First-principles data

PBEsol run on Co-Mn compound Co2Mn (I4/mcm) finished: density = 8.869 g/cm3, mean nearest-neighbour distance = 2.201 Å, a = 5.536 Å, c-axis lattice parameter = 4.223 Å, average distance from the Mn site to its 10 nearest neighbors = 2.322 Å
PBEsol run on Zn4CoIr7 (C2) finished: density = 17.04 g/cm3, mean nearest-neighbour distance = 2.608 Å, a = 8.986 Å, lattice parameter b = 7.896 Å, c-axis lattice parameter = 4.657 Å, β angle of the conventional unit cell = 100.6 degrees